| Formula | Symmetry | System | Method | Remark | Energy of substitution [eV] |
|---|---|---|---|---|---|
| Cr$_2$AgS$_4$ | I4$_1$/amd, #141 | Zn-on-Ag substitution, 1 in 4 | HSE06 | doubtful: it includes the strain energy of another functional's geometry | -2.2 |
| beta-Al$_2$TiO$_5$ | - | Cu-on-Al substitution, 1 in 12 | HSE06 | - | 7.9 |
| ordered Ba$_{2.5}$Sr$_{0.5}$Mg$_2$ | P4/mmm, #123 | Y-on-Ba substitution (4-fold site), 1 in 20 | LDA | doubtful: it includes the strain energy of another functional's geometry | 0.3 |
| HgTe | F$\bar{4}$3m, #216 | Cl-on-Te substitution, 1 in 16 | LDA | doubtful | -0.1 |
| Ag$_3$PS$_4$ | Pmn2$_1$, #31 | Co-on-Ag substitution (site 2 of 2), 1 in 12 | LDA | doubtful: it includes the strain energy of another functional's geometry | 0.7 |
| ordered Hg$_{0.5}$Zn$_{0.5}$Te | Pmn2$_1$, #31 | Bi-on-Te substitution (next to 3 Hg and 1 Zn), 1 in 16 | HSE06 | doubtful: it includes the strain energy of another functional's geometry | 1.8 |
| BaPtP$_2$ | P2/m, #10 | Pd-on-Pt substitution, 1 in 8 | PET-OMat-S (machine-learned potential) | - | 0.5 |
| KLaO$_2$ | P6$_3$/mmc, #194 | Au-on-K substitution, 1 in 8 | LDA | doubtful: it includes the strain energy of another functional's geometry | 3.0 |
| brownmillerite Ba$_2$In$_2$O$_5$ | - | Pb-on-In substitution (6-fold site), 1 in 8 | r2SCAN | - | 2.4 |
| Ga5Al3As6Sb2 | Pm | Sn substituting for Sb (next to 1 Al and 3 Ga), 1 in 4 | LDA | doubtful: it includes the strain energy of another functional's geometry | 0.7 |
| CrNi6Sb | P4/mmm | Mn substituting for Ni (next to 2 Cr, 8 Ni and 2 Sb), 1 in 24 | r2SCAN | - | 0.1 |
| Pt$_5$InGe | P4/mmm, #123 | Ag-on-Pt substitution (12-fold site), 1 in 20 | SOGGA | doubtful: it includes the strain energy of another functional's geometry | 0.0 |